Compound	Symmetry	Case	Method	Result
LiAl3O6H2	R3m	-	r2SCAN	formation energy -2.6 eV atom⁻¹
Gd2Si2O7	Fd-3m	-	r²SCAN, with HSE06's ε∞	highest zone-centre vibrational frequency including the LO shift 780 cm⁻¹
Mo2SrO7	P2_1/c	-	r2SCAN	total magnetic moment per atom 0.0 μB per atom
MgCa2SrTe4	R-3m	-	r2SCAN	formation energy -1.7 eV atom⁻¹
MoBO3	P-6m2	spin-paired calculation	HSE06	computed E_g 0.9 eV
AlIn2AgO5	P-6m2	-	r2SCAN	ε_s 9
NiLaO	R-3m	-	r2SCAN	total magnetic moment per atom 0.0 μB per atom
GaAg2Rb3S4	P2_1/c	-	HSE06	computed direct gap E_g^dir 3.00 eV